Calculated properties

compound	space group	method	result
AsLiOSr$_{2}$	P4/mmm, tetragonal	SevenNet-0+D3(BJ) (machine-learned potential)	shear modulus (Hill average) 31.87 GPa; Young's modulus (Hill average) 80.60 GPa; elastic constant C11 119.8 GPa; elastic constant C12 35.96 GPa; elastic constant C13 32.55 GPa; elastic constant C33 81.43 GPa
CuHg$_{2}$InTe$_{4}$	I$\bar{4}$2m, tetragonal	GGA-PBEsol	shear modulus (Hill average) 17.03 GPa; Young's modulus (Hill average) 45.50 GPa; elastic constant C11 59.42 GPa; elastic constant C12 39.58 GPa; elastic constant C13 39.28 GPa; elastic constant C33 60.22 GPa
La$_{3}$MgO	Pm$\bar{3}$m, cubic	MACE-MPA-0 (machine-learned potential)	shear modulus (Hill average) 27.58 GPa; Young's modulus (Hill average) 70.40 GPa; elastic constant C11 83.19 GPa; elastic constant C12 37.10 GPa; elastic constant C44 31.09 GPa; Poisson's ratio (Hill average) 0.276
In2AlGaTe4	I-42m	MACE-MPA-0 (machine-learned potential)	shear modulus (Hill average) 8.19 GPa; Young's modulus (Hill average) 20.66 GPa; Poisson's ratio (Hill average) 0.261; longitudinal speed of sound in a polycrystal 2.192 km/s; transverse speed of sound in a polycrystal 1.247 km/s; elastic Debye temperature 128.7 K
AsBiGa$_{2}$	I$\bar{4}$2d, tetragonal	GGA-PBEsol	shear modulus (Hill average) 30.17 GPa; Young's modulus (Hill average) 76.12 GPa; elastic constant C11 81.53 GPa; elastic constant C12 38.40 GPa; elastic constant C13 39.61 GPa; elastic constant C33 80.05 GPa
Hf$_{2}$MgSn	P4/mmm, tetragonal	PET-OMAD-S (machine-learned potential)	shear modulus (Hill average) 37.50 GPa; Young's modulus (Hill average) 98.49 GPa; elastic constant C11 104.3 GPa; elastic constant C12 83.69 GPa; elastic constant C13 71.59 GPa; elastic constant C33 129.0 GPa
BiGaS$_{2}$	P2/c, monoclinic	PET-OMat-S (machine-learned potential)	shear modulus (Hill average) 21.05 GPa; Young's modulus (Hill average) 57.00 GPa; Poisson's ratio (Hill average) 0.354; longitudinal speed of sound in a polycrystal 3.908 km/s; transverse speed of sound in a polycrystal 1.858 km/s; elastic Debye temperature 217.7 K
CGaOY	R$\bar{3}$m, rhombohedral	MACE-MPA-0 (machine-learned potential)	shear modulus (Hill average) 68.00 GPa; Young's modulus (Hill average) 174.4 GPa; elastic constant C11 220.7 GPa; elastic constant C12 70.53 GPa; elastic constant C13 95.23 GPa; elastic constant C33 242.6 GPa
NiZnZr$_{2}$	P4/mmm, tetragonal	SevenNet-0 (machine-learned potential)	shear modulus (Hill average) 18.65 GPa; Young's modulus (Hill average) 53.40 GPa; elastic constant C11 140.4 GPa; elastic constant C12 130.2 GPa; elastic constant C13 123.5 GPa; elastic constant C33 141.3 GPa
AuCuGa$_{2}$Se$_{3}$Te	Cm, monoclinic	PET-MAD-S 1.6+D3(BJ) (machine-learned potential)	shear modulus (Hill average) 22.67 GPa; Young's modulus (Hill average) 60.40 GPa; highest zone-centre vibration of the computed cell 247.3 cm⁻¹; energy of mixing from AuCuGa2Te4 and AuCuGa2Se4 in the I-42m structure 5.383 meV/atom; Poisson's ratio (Hill average) 0.332; longitudinal speed of sound in a polycrystal 3.693 km/s
Be$_{2}$CdS$_{4}$Zn	P3m1, trigonal	MACE-MPA-0 (machine-learned potential)	shear modulus (Hill average) 31.99 GPa; Young's modulus (Hill average) 83.46 GPa; elastic constant C11 106.6 GPa; elastic constant C12 44.97 GPa; elastic constant C13 44.68 GPa; elastic constant C33 170.4 GPa
Ta2MoSi	Ama2	PET-MAD-S 1.6 (machine-learned potential)	shear modulus (Hill average) 114.1 GPa; Young's modulus (Hill average) 283.7 GPa; Poisson's ratio (Hill average) 0.243; longitudinal speed of sound in a polycrystal 5.136 km/s; transverse speed of sound in a polycrystal 2.991 km/s; elastic Debye temperature 393.5 K
Sc3Rb2CuO6	C2/m	SevenNet-l3i5 (machine-learned potential)	shear modulus (Hill average) 30.58 GPa; Young's modulus (Hill average) 80.96 GPa; highest zone-centre vibration of the computed cell 555.3 cm⁻¹; Poisson's ratio (Hill average) 0.324; longitudinal speed of sound in a polycrystal 5.190 km/s; transverse speed of sound in a polycrystal 2.649 km/s
Mg$_{3}$O$_{8}$SiZn$_{3}$	C2/m, monoclinic	SevenNet-l3i5 (machine-learned potential)	shear modulus (Hill average) 67.68 GPa; Young's modulus (Hill average) 175.7 GPa; Poisson's ratio (Hill average) 0.298; longitudinal speed of sound in a polycrystal 7.165 km/s; transverse speed of sound in a polycrystal 3.842 km/s; elastic Debye temperature 587.8 K
Si$_{6}$TiV$_{2}$	C222, orthorhombic	PET-MAD-S 1.6 (machine-learned potential)	shear modulus (Hill average) 145.4 GPa; Young's modulus (Hill average) 335.1 GPa; Poisson's ratio (Hill average) 0.152; longitudinal speed of sound in a polycrystal 8.801 km/s; transverse speed of sound in a polycrystal 5.637 km/s; elastic Debye temperature 787.5 K
CsCuSe	Cmcm	MACE-MPA-0+D3(BJ) (machine-learned potential)	shear modulus (Hill average) 6.73 GPa; Young's modulus (Hill average) 17.91 GPa; Poisson's ratio (Hill average) 0.331; longitudinal speed of sound in a polycrystal 2.486 km/s; transverse speed of sound in a polycrystal 1.249 km/s; elastic Debye temperature 127.1 K
PSb$_{3}$Si$_{2}$Zn$_{2}$	C2, monoclinic	MACE-MPA-0 (machine-learned potential)	shear modulus (Hill average) 22.84 GPa; Young's modulus (Hill average) 60.47 GPa; Poisson's ratio (Hill average) 0.324; longitudinal speed of sound in a polycrystal 4.312 km/s; transverse speed of sound in a polycrystal 2.201 km/s; elastic Debye temperature 248.9 K
As$_{4}$Mg$_{3}$Mo	Pmn2$_{1}$, orthorhombic	PET-OMAD-S (machine-learned potential)	shear modulus (Hill average) 7.01 GPa; Young's modulus (Hill average) 20.07 GPa; Poisson's ratio (Hill average) 0.431; longitudinal speed of sound in a polycrystal 3.911 km/s; transverse speed of sound in a polycrystal 1.365 km/s; elastic Debye temperature 156.3 K
BHf$_{5}$N$_{4}$	I4/m, tetragonal	PET-OMAD-S (machine-learned potential)	shear modulus (Hill average) 154.0 GPa; Young's modulus (Hill average) 379.9 GPa; elastic constant C11 482.3 GPa; elastic constant C12 130.2 GPa; elastic constant C13 96.31 GPa; elastic constant C33 529.9 GPa
ordered Ba$_{0.5}$Ca$_{0.5}$Y$_{2}$	P4/mmm, tetragonal	SevenNet-0 (machine-learned potential)	shear modulus (Hill average) 6.85 GPa; Young's modulus (Hill average) 18.88 GPa; elastic constant C11 35.81 GPa; elastic constant C12 19.79 GPa; elastic constant C13 21.13 GPa; elastic constant C33 36.74 GPa
Ag$_{2}$S$_{3}$SeSiZn	Cm, monoclinic	GGA-PBEsol	shear modulus (Hill average) 21.35 GPa; Young's modulus (Hill average) 58.08 GPa; Poisson's ratio (Hill average) 0.360; longitudinal speed of sound in a polycrystal 4.504 km/s; transverse speed of sound in a polycrystal 2.107 km/s
La$_{2}$MnNZn	P4/mmm, tetragonal	PET-OMat-S (machine-learned potential)	shear modulus (Hill average) 38.84 GPa; Young's modulus (Hill average) 100.2 GPa; Poisson's ratio (Hill average) 0.290; longitudinal speed of sound in a polycrystal 4.430 km/s; transverse speed of sound in a polycrystal 2.410 km/s; elastic Debye temperature 292.6 K
Ag2CdSiSe4	I-42m	PET-OMAD-S (machine-learned potential)	shear modulus (Hill average) 15.29 GPa; Young's modulus (Hill average) 42.05 GPa; elastic constant C11 69.04 GPa; elastic constant C12 48.12 GPa; elastic constant C13 49.74 GPa; elastic constant C33 70.97 GPa
FH$_{3}$Na$_{4}$	I4/mmm, tetragonal	SevenNet-0 (machine-learned potential)	shear modulus (Hill average) 16.68 GPa; Young's modulus (Hill average) 40.18 GPa; elastic constant C11 44.98 GPa; elastic constant C12 12.89 GPa; elastic constant C13 11.50 GPa; elastic constant C33 42.23 GPa
H$_{6}$KNaRbRh	P3m1, trigonal	MACE-MPA-0 (machine-learned potential)	shear modulus (Hill average) 8.41 GPa; Young's modulus (Hill average) 21.58 GPa; highest zone-centre vibration of the computed cell 1784 cm⁻¹; energy of mixing from K2NaRhH6 and Rb2NaRhH6 in the P-3m1 structure 1.322 meV/atom; Poisson's ratio (Hill average) 0.283; longitudinal speed of sound in a polycrystal 3.330 km/s
Bi$_{2}$La$_{2}$O$_{4}$SSe	Pm, monoclinic	MACE-MPA-0 (machine-learned potential)	shear modulus (Hill average) 20.88 GPa; Young's modulus (Hill average) 56.31 GPa; highest zone-centre vibration of the computed cell 409.0 cm⁻¹; energy of mixing from LaBiO2Se and LaBiO2S in the P21/m structure 1.724 meV/atom; Poisson's ratio (Hill average) 0.348; longitudinal speed of sound in a polycrystal 3.612 km/s
CaCdMg$_{2}$O$_{4}$	Cmmm, orthorhombic	SG4	shear modulus (Hill average) 76.50 GPa; Young's modulus (Hill average) 193.9 GPa; highest zone-centre vibration of the computed cell 565.3 cm⁻¹; energy of mixing from Mg3CdO4 and Ca3CdO4 in the Cmmm structure 101.3 meV/atom; Poisson's ratio (Hill average) 0.267; longitudinal speed of sound in a polycrystal 7.140 km/s
ClTeTl$_{3}$	C2/m, monoclinic	rVV10	shear modulus (Hill average) 3.32 GPa; Young's modulus (Hill average) 9.46 GPa; Poisson's ratio (Hill average) 0.423
Zr2ZnGa	P4/mmm	MACE-MPA-0 (machine-learned potential)	shear modulus (Hill average) 44.10 GPa; Young's modulus (Hill average) 115.7 GPa; elastic constant C11 135.1 GPa; elastic constant C12 75.83 GPa; elastic constant C13 87.99 GPa; elastic constant C33 157.3 GPa
Bi$_{2}$Ru$_{3}$Ti$_{2}$	R3m, rhombohedral	GGA-PBEsol	shear modulus (Hill average) 68.34 GPa; Young's modulus (Hill average) 181.2 GPa; elastic constant C11 273.4 GPa; elastic constant C12 133.0 GPa; elastic constant C13 122.0 GPa
CoIr$_{2}$Si$_{6}$	P$\bar{3}$m1, trigonal	PET-OMat-S (machine-learned potential)	shear modulus (Hill average) 44.28 GPa; Young's modulus (Hill average) 122.3 GPa; elastic constant C11 225.9 GPa; elastic constant C12 117.9 GPa; elastic constant C13 162.2 GPa; elastic constant C33 220.1 GPa
MoN$_{4}$TiZr$_{2}$	P3m1, trigonal	PET-OMat-S (machine-learned potential)	shear modulus (Hill average) 131.2 GPa; Young's modulus (Hill average) 334.8 GPa; elastic constant C11 405.7 GPa; elastic constant C12 119.5 GPa; elastic constant C13 167.4 GPa; elastic constant C33 558.6 GPa